Formula	Space group	Method	Result
MnMoWTa	F-43m, cubic	r²SCAN	Bader partial charge averaged over Ta sites 0.84 e; Bader partial charge averaged over W sites -0.14 e; Bader partial charge averaged over Mo sites -0.38 e; Bader partial charge averaged over Mn sites -0.31 e
Pt4Ni3Nb2	C2/m, monoclinic	r²SCAN	Bader partial charge averaged over Nb sites 1.56 e; Bader partial charge averaged over Ni sites -0.02 e; Bader partial charge averaged over Pt sites -0.76 e
monoclinic samarium(III) oxide	-	r²SCAN	Bader partial charge averaged over Sm sites 2.15 e; Bader partial charge averaged over O sites -1.43 e
Zn5Ni	P-62m, hexagonal	r²SCAN	Bader partial charge averaged over Ni sites -0.35 e; Bader partial charge averaged over Zn sites 0.07 e
Sr3Pd2Au2Ge4	Immm	r²SCAN	Bader partial charge averaged over Sr sites 1.42 e; Bader partial charge averaged over Pd sites -0.90 e; Bader partial charge averaged over Au sites -0.69 e; Bader partial charge averaged over Ge sites -0.27 e
AgPd6Sc	P4/mmm, tetragonal	r²SCAN	Bader partial charge averaged over Sc sites 1.68 e; Bader partial charge averaged over Pd sites -0.31 e; Bader partial charge averaged over Ag sites 0.16 e
Ga2Zn4Y	Cmmm, orthorhombic	r²SCAN	Bader partial charge averaged over Y sites 1.63 e; Bader partial charge averaged over Zn sites -0.07 e; Bader partial charge averaged over Ga sites -0.67 e
Na3VCl6	C2	r2SCAN+U+rVV10	Bader partial charge averaged over Na sites 0.88 e; Bader partial charge averaged over V sites 1.80 e; Bader partial charge averaged over Cl sites -0.74 e
TiCr2CsO8	C2/m, monoclinic	r2SCAN+U	Bader partial charge averaged over Cs sites 0.93 e; Bader partial charge averaged over Cr sites 2.18 e; Bader partial charge averaged over Ti sites 2.40 e; Bader partial charge averaged over O sites -0.96 e
PdY8Ge3Te4	R-3m, rhombohedral	r2SCAN+rVV10	Bader partial charge averaged over Y sites 1.73 e; Bader partial charge averaged over Pd sites -1.83 e; Bader partial charge averaged over Ge sites -2.11 e; Bader partial charge averaged over Te sites -1.41 e
TiCrMg30O32	P4/mmm, tetragonal	r2SCAN+U	Bader partial charge averaged over Mg sites 1.74 e; Bader partial charge averaged over Cr sites 1.41 e; Bader partial charge averaged over Ti sites 1.51 e; Bader partial charge averaged over O sites -1.73 e
NiFeZrSc	F-43m, cubic	r²SCAN	Bader partial charge averaged over Sc sites 1.46 e; Bader partial charge averaged over Zr sites 1.28 e; Bader partial charge averaged over Fe sites -1.30 e; Bader partial charge averaged over Ni sites -1.44 e